DFT results

strontium trisulfide [Aea2], (100) slab, 13.5 Å thick film by PBEsol → surface energy 0.32 J/m2
wolframite-type scandium orthoniobate, (110) slab, 11.0 Å thick film by MACE-MPA-0+D3(BJ) (machine-learned potential) → surface energy 1.66 J/m2
Ni<sub>2</sub>Pd<sub>4</sub>Ge<sub>2</sub>Si [Amm2], (010) slab, 5.4 Å thick film by r2SCAN → mean distance to the nearest neighbour 2.389 Å, distance between the film's outermost nuclei 4.103 Å, shortest distance between two atoms 2.304 Å
RuFeIrSi [F-43m] by r2SCAN+rVV10 → density of states within about 0.2 eV of the Fermi level 0.529 states/eV per atom, mean Fermi velocity 2.762 10⁵ m/s, spin polarisation near the Fermi level -65.21 %, largest spin moment on one atom 3.330 μB
IrK<sub>2</sub>Cl<sub>2</sub>Br<sub>4</sub> [C2/m], (001) slab, 11.7 Å thick film by r2SCAN → work function 6.02 eV
Cd<sub>2</sub>Dy [P6/mmm], (11-20) slab, 4.9 Å thick film by BEEF-vdW (remark: doubtful: it includes the strain energy of another functional's geometry) → surface energy 0.76 J/m2
half-Heusler IrTiAs by MACE-MPA-0 (machine-learned potential) → shear modulus (Hill average) 42.72 GPa, Young's modulus (Hill average) 119.5 GPa, elastic constant C11 256.4 GPa, elastic constant C12 165.0 GPa, elastic constant C44 40.82 GPa, Poisson's ratio (Hill average) 0.398
RhNi3 [P63/mmc] by TM → net magnetic moment 0.78 μB/atom
HfV2WO10 [P4], Nb substituting for V, 1 in 4 by r2SCAN → lattice constant c 3.951 Å, mean distance from the doped site to its 4 nearest neighbours 1.861 Å, change in volume per atom 0.825 %
Cu<sub>9</sub>Pd<sub>2</sub>Pt [P4/mmm], neutral copper monovacancy (V<sub>Cu</sub>) (site 1 of 4), calculated in a cell of 48 atoms by r2SCAN → mean outward shift of the defect site's first shell of neighbours -0.026 Å, largest shift of a host atom 0.036 Å
InLa<sub>4</sub>Te<sub>3</sub> [I4/mmm], (100) slab, 16.0 Å thick film by PBEsol → density of states within about 0.2 eV of the Fermi level 0.484 states/eV per atom
Rb2Cu2TiS4 [P42/mcm], Cd substituting for Cu, 1 in 8 by r2SCAN → lattice constant a 5.638 Å, lattice constant c 13.38 Å, mean distance from the doped site to its 4 nearest neighbours 2.549 Å, change in volume per atom 2.365 %
InY<sub>3</sub>S [Cmcm] by r2SCAN → formation energy -1.26 eV/atom
WNb<sub>3</sub>HfC<sub>5</sub> [R3m], vanadium dopant on a hafnium site, substitution level 1/4 by r2SCAN (remark: doubtful: the cells may differ in a second way, such as a distortion that only some of them made, so their differences needn't come from the stated change) → density of states within about 0.4 eV of the Fermi level 0.351 states/eV per atom
PtNiO<sub>3</sub> [R-3], fluorine dopant on an oxygen site (F<sub>O</sub>), substitution level 1/24 by r2SCAN (remark: not the ground state) → largest spin moment on one atom 1.647 μB
Cr<sub>5</sub>Ge<sub>3</sub>C [P6<sub>3</sub>/mcm], cobalt dopant on a chromium site (Co<sub>Cr</sub>) (8-fold site), substitution level 1/20 by r2SCAN (remark: doubtful) → density of states within about 0.4 eV of the Fermi level 0.614 states/eV per atom, spin polarisation near the Fermi level 40.37 %, net spin moment of the cell 38.74 μB, largest spin moment on one atom 2.894 μB
Ga<sub>6</sub>P<sub>3</sub>As<sub>2</sub>Sb [Pm], neutral phosphorus monovacancy (V<sub>P</sub>) (site 2 of 3), 24-atom simulation cell, with respect to the elemental phases by AM05 (remark: doubtful: it includes the strain energy of another functional's geometry) → formation energy 2.86 eV
Al<sub>3</sub>InPAs<sub>3</sub> [P3m1], (11-20) slab, 4.0 Å thick film by PBEsol → surface energy 0.59 J/m2
Lu<sub>2</sub>GaInO<sub>6</sub> [C2/m] by r2SCAN (remark: doubtful) → hole mass (harmonic mean over directions) 2.992 m_e
MoCs<sub>3</sub>O<sub>3</sub>F<sub>3</sub> [R3], tungsten dopant on a molybdenum site (W<sub>Mo</sub>), substitution level 1/4 by HSE06 → lattice constant a 6.780 Å, lattice constant c 16.59 Å, mean distance from the doped site to its 3 nearest neighbours 1.770 Å, change in volume per atom 0.092 %
CoLi<sub>17</sub>O<sub>18</sub> [Cm], closely spaced dopants by r2SCAN → net spin moment of the cell 4 μB, largest spin moment on one atom 1.759 μB
ZnTiZr<sub>4</sub> [Cmmm] by PBEsol → formation energy -0.05 eV/atom
Ba<sub>4</sub>AsSe<sub>2</sub> [Cmcm], (110) slab, 8.7 Å thick film by PBEsol → work function 2.04 eV
IrPt [P4/nmm] by r2SCAN+SOC → density of states within about 0.2 eV of the Fermi level 1.045 states/eV per atom, mean Fermi velocity 4.291 10⁵ m/s